Simulation summary

hexagonal InS (indium monosulfide) (space group #194), 2D slab, 2L by r2SCAN+D4 -> IP 6.38 eV
trigonal HgZnSeTe (space group #156), (11-20) face, 6.5 Å slab by HSE06+D3(BJ) -> conduction band minimum below the vacuum level 3.90 eV